Calculated properties

Formula  Symmetry  Case  Method  Remark  E_surf [J/m^2]
hexagonal Pd6Sb2P  P-62m, #189  (10-10) surface plane, t_film = 6.0 Å  r²SCAN+SOC  doubtful: it includes the strain energy of another functional's geometry  0.82
tetragonal Cu8In  I4/mmm, #139  (100) surface plane, t_film = 7.8 Å  PET-OMat-S (machine-learned potential)  -  1.50
Al5P4Sb  Cm  (010) surface, 4.0 Å film  PET-OMat-S (machine-learned potential)  -  0.60
monoclinic Hf2PdSi2  C2/m, #12  (010) surface plane, t_film = 7.8 Å  rev-vdW-DF2  doubtful: it includes the strain energy of another functional's geometry  2.52
tetragonal Mg2Si (magnesium silicide)  P4/nmm, #129  (100) surface plane, t_film = 10.3 Å  GGA-PBEsol  -  0.88
hexagonal Ca2NCl (calcium nitride chloride)  P6_3/mmc, #194  (11-20) surface plane, t_film = 7.2 Å  MACE-MPA-0 (machine-learned potential)  -  0.84
tetragonal Ti4TaFe5  P4/mmm, #123  (110) surface plane, t_film = 4.2 Å  EAM (force field)  -  1.92
tetragonal K2CdGeSe4  I-42m, #121  (100) surface plane, t_film = 4.0 Å  r²SCAN+D3(BJ)  doubtful: it includes the strain energy of another functional's geometry  0.35
orthorhombic Nb3N  Pnma, #62  (100) surface plane, t_film = 8.2 Å  HSE  doubtful: it includes the strain energy of another functional's geometry  2.51
monoclinic Ag5BiTe6  C2/m, #12  (010) surface plane, t_film = 12.4 Å  MACE-MPA-0 (machine-learned potential)  -  0.32
L12 AuCu3  -  (311) surface plane, t_film = 6.7 Å  r²SCAN+SOC  doubtful: it includes the strain energy of another functional's geometry  1.62
tetragonal MgPd5Al4  P4/mmm, #123  (110) surface plane, t_film = 6.4 Å  rev-vdW-DF2  doubtful: it includes the strain energy of another functional's geometry  1.38
CoPS  Pmn21  (110) surface, 13.3 Å film  SCAN+rVV10  doubtful: it includes the strain energy of another functional's geometry  1.32
tetragonal Zr2TiNi  P4mm, #99  (110) surface plane, t_film = 8.7 Å  r²SCAN  -  1.65
monoclinic TiAu9  C2/m, #12  (010) surface plane, t_film = 4.0 Å  GGA-PBEsol  -  1.25
tetragonal Si7C  I-42m, #121  (100) surface plane, t_film = 7.8 Å  HISS  doubtful: it includes the strain energy of another functional's geometry  2.08
SrCaHgAs2  Cmc21  (010) surface, 17.0 Å film  r²SCAN+SOC  doubtful: it includes the strain energy of another functional's geometry  0.78
orthorhombic CaNbO3  -  (100) surface plane, t_film = 5.6 Å  SevenNet-0 (machine-learned potential)  -  0.84
tetragonal Ti2NbSb  P4/mmm, #123  (110) surface plane, t_film = 7.3 Å  GGA-PBEsol  -  1.56
O3-NaTiS2  R-3m  (11-20) surface, 13.9 Å film  SevenNet-l3i5 (machine-learned potential)  -  0.48
tetragonal LaAg4Al2  I4/mmm, #139  (100) surface plane, t_film = 10.4 Å  r²SCAN+SOC  doubtful: it includes the strain energy of another functional's geometry  1.13
orthorhombic SrNi2Si  Pmmn, #59  (100) surface plane, t_film = 7.9 Å  HSE  doubtful: it includes the strain energy of another functional's geometry  1.32
rhombohedral SnGe8C  R3m, #160  (11-20) surface plane, t_film = 5.9 Å  SOGGA  doubtful: it includes the strain energy of another functional's geometry  0.62
VW2Ge3Si3  I4mm  (110) surface, 9.1 Å film  HSE  doubtful: it includes the strain energy of another functional's geometry  2.25